First-principles data

Formula	Symmetry	Theory	E_f [eV atom⁻¹]
In2Hf2O7	C2/m	vdW-DF2	-2.73